* Sr2Pd3AlGe4 (P-4m2): r2SCAN Fermi-level density of states 0.41 per eV per atom
* tetragonal AgCo2Ti2 (P4/mbm, No. 127): r2SCAN Fermi-level density of states 0.55 per eV per atom